BaHgIn (space group C2/m) by PET-OMat-S (machine-learned potential) → bulk modulus 29 GPa
monoclinic Cs2CdSnTeSe3 (space group Cm), at the lattice parameters of Cs2ZnSnTeSe3 by hybrid DFT (HSE06) → computed smallest direct gap 2.672 eV, hole mass (harmonic mean over directions) 0.631 m_e
rhombohedral YAgSTe (space group R-3m), at the lattice parameters of YAuSTe by r2SCAN+rVV10 → computed smallest direct gap 1.226 eV
hexagonal close-packed Pd by WC → computed band gap 0.00 eV; vs experimental value: Pd (phase not stated): band gap = 0 eV (a metal, no gap)
orthorhombic Ga4Al3P2As5 (space group Imm2), under 1 GPa pressure by hybrid DFT (HSE06) → computed band gap 2.08 eV
triclinic C4H6Cl10Sn4 (space group P-1) by HSE06+D3 → density 2.717 g/cm³, mean distance to the nearest neighbour 1.779 Å, lattice constant a 6.539 Å, lattice constant b 8.725 Å, lattice constant c 9.657 Å, mean distance from the Sn site to its 4 nearest neighbours 2.256 Å
tetragonal AgPd2Zn (space group P4/mmm), initially P4/mmm by r2SCAN+SOC (remark: doubtful) → mean Fermi velocity 9.679 10⁵ m/s
Ta7Pt6 (space group R-3m) by DFT (r2SCAN) → bulk modulus 266 GPa
tetragonal Cu2IrAl3 (space group P4/mmm) by DFT (LDA) (remark: doubtful: it includes the strain energy of another functional's geometry) → formation energy -0.44 eV per atom
trigonal Ni3In2 (space group P-3m1) by DFT-PBEsol → lowest optical phonon at the zone centre (negative if imaginary) 107.7 cm⁻¹
monoclinic NaGaCr2O8 (space group C2/m), ε_biax = +1.2% in the (100) plane by DFT-PBEsol → energy relative to the unstrained cell 0.997 meV/atom, mean in-plane stress, positive in tension 1.263 GPa
rhombohedral TiW3S6Se2 (space group R-3m) by DFT-PBEsol (remark: doubtful: two programs disagree under PBEsol) → reflectance at 589 nm 30.87 %, extinction coefficient at 589 nm 1.585, extinction coefficient at 193 nm 1.869